DFT results

HISS run on Cs2TeI4 in I4/mmm finished: elastic tensor component C13 = 4.16 GPa, elastic tensor component C33 = 11.24 GPa, elastic tensor component C44 = 4.05 GPa, ν_VRH = 0.248, vL (polycrystal) = 1.730 km s⁻¹, transverse elastic wave velocity in the polycrystal = 1.001 km s⁻¹
DFT-PBEsol run on TiSi4C5 in R3m finished: elastic tensor component C13 = 79.81 GPa, elastic tensor component C33 = 472.1 GPa, elastic tensor component C44 = 31.47 GPa, ν_VRH = 0.316
DFT-HSE06 run on Ru2Ni in I4/mmm finished: elastic tensor component C13 = 217.9 GPa, elastic tensor component C33 = 347.7 GPa, elastic tensor component C44 = 187.8 GPa, ν_VRH = 0.285, vL (polycrystal) = 6.312 km s⁻¹, transverse elastic wave velocity in the polycrystal = 3.460 km s⁻¹
DFT-PBEsol run on Sc4InAl3N8 in R3m finished: elastic tensor component C13 = 94.18 GPa, elastic tensor component C33 = 488.9 GPa, elastic tensor component C44 = 146.4 GPa, ν_VRH = 0.217, vL (polycrystal) = 9.313 km s⁻¹, transverse elastic wave velocity in the polycrystal = 5.598 km s⁻¹